Compound	Space group	Functional	Formation energy relative to the convex hull [meV per atom]	Cohesive energy [eV/atom]	D_calc [g/cm^3]	ΔEf with SOC [eV/atom]
GdICl2	C2/m	r²SCAN+rVV10	46	4.37	4.19	-2.273